Formula	System	Method	Remark	Result
reaction HCN(a) → CH(a) + N(a) on Al-terminated γ-TiAl(110)	-	harmonic transition-state theory on optB88-vdW//rev-vdW-DF2	the same calculation in rev-vdW-DF2 missed its lab check on barriers	log10 of the forward rate constant in s⁻¹ at 200 °C 7.6; log10 of the forward rate constant in s⁻¹ at 300 °C 8.6; log10 of the forward rate constant in s⁻¹ at 400 °C 9.3; log10(k_rev/s⁻¹) at 300 °C, per site at unit coverages -3.4; base-10 logarithm of the reactive sticking coefficient at 300 °C 0.0
SiH2Cl2* → SiHCl2* + H* on Si-terminated C54-TiSi2(111) (8.8 preadsorbed Si/nm²)	1.36 nm² cell	harmonic transition-state theory on optB88-vdW//rev-vdW-DF2	the same calculation in rev-vdW-DF2 missed its lab check on clean surfaces' barriers	log10 of the forward rate constant in s⁻¹ at 200 °C 2.5; log10 of the forward rate constant in s⁻¹ at 300 °C 4.2; log10 of the forward rate constant in s⁻¹ at 400 °C 5.4; log10(k_rev/s⁻¹) at 300 °C, per site at unit coverages 0.6; base-10 logarithm of the reactive sticking coefficient at 300 °C -7.8
dissociation of adsorbed Co(CH3CH(CH3)NCHCNCH(CH3)CH3) into adsorbed Co and adsorbed CH3CH(CH3)NCHCNCH(CH3)CH3 on Co/Si-terminated CoSi(100)	-	harmonic transition-state theory on r2SCAN+rVV10//rev-vdW-DF2	the same calculation in rev-vdW-DF2 missed its lab check on barriers; the energy of spin polarization is rev-vdW-DF2's; may be too high, as its change with spin is borrowed; the slab's lower magnetic state isn't used	log10 of the forward rate constant in s⁻¹ at 200 °C -1.9; log10 of the forward rate constant in s⁻¹ at 300 °C 0.8; log10 of the forward rate constant in s⁻¹ at 400 °C 2.7; log10(k_rev/s⁻¹) at 300 °C, per site at unit coverages 6.3
CH3 + O → CH2 + OH reaction with all species adsorbed on Rh(211)	-	harmonic transition-state theory on RPBE//rev-vdW-DF2	-	log₁₀(k1/s⁻¹), forward step, per site with θ = 1 for each adsorbed reactant, T = 200 °C -1.6; log₁₀(k1/s⁻¹), forward step, per site with θ = 1 for each adsorbed reactant, T = 300 °C 0.8; log₁₀(k1/s⁻¹), forward step, per site with θ = 1 for each adsorbed reactant, T = 400 °C 2.5; log10(k_rev/s⁻¹) at 300 °C, per site at unit coverages -0.6